Simulation summary

SG4 run on CsRbHg4As2 (space group Pmm2) (remark: without LO-TO splitting) finished: maximum zone-center phonon frequency (no LO-TO splitting) = 131 cm⁻¹
PET-MAD-S 1.6+D3(BJ) (machine-learned potential) run on CBrN (space group Pmmn) finished: volume per atom = 22.3 Å3/atom
HISS run on C6H8N8Se8 (space group C2/m, #12), at 3 GPa finished: theoretical energy gap = 0.00 eV
r2SCAN meta-GGA run on Bi2O2Te (space group I4/mmm), +2.4% biaxial strain in the (100) plane finished: volume per atom = 21.0 Å3/atom
PET-OMat-S (machine-learned potential) run on MgCdBe2Te4 (space group P3m1) finished: volume per atom = 28.7 Å3/atom
r2SCAN meta-GGA run on YRu (space group Pm-3m) finished: a = 3.392 Å, calculated density = 8.080 g/cm3, average nearest-neighbor distance = 2.938 Å, distance from yttrium to the closest atom in its first coordination shell = 2.938 Å, maximum first-shell bond length around yttrium = 2.938 Å
DFT (PBEsol) run on Cu3CoTi4 (space group I4mm, #107) finished: density of states N(E) averaged over approximately E_F ± 0.2 eV = 0.843 states/eV per atom
SevenNet-0 (machine-learned potential) run on Ni4Ti3Ge2Si2 (space group Immm, #71), +2% (001) biaxial strain finished: strain energy per atom = 8.764 meV/atom, ⟨σ_∥⟩ (tension positive) = 5.245 GPa
DFT (PBEsol) run on HfNi6Ge4 (space group P-6m2, #187) (remark: without LO-TO splitting) finished: maximum zone-center phonon frequency (no LO-TO splitting) = 315 cm⁻¹
r2SCAN meta-GGA run on TaTiW2Mo2 (space group I4/mmm) finished: a = 4.490 Å, c-axis length = 19.06 Å, calculated density = 13.63 g/cm3, average nearest-neighbor distance = 2.733 Å
WC run on ZnCo2W (space group P4/mmm, #123) finished: density of states N(E) averaged over approximately E_F ± 0.2 eV = 0.699 states/eV per atom, Fermi velocity averaged over the Fermi surface = 4.118 10⁵ m/s, Hill-averaged shear modulus G_H = 114.4 GPa, E_VRH = 296.0 GPa, second-order elastic constant C11 = 412.0 GPa, second-order elastic constant C12 = 140.8 GPa
DFT (PBEsol) run on ZnAl4Sb4Te (space group R3m) (remark: doubtful) finished: electron effective mass = 0.14 m₀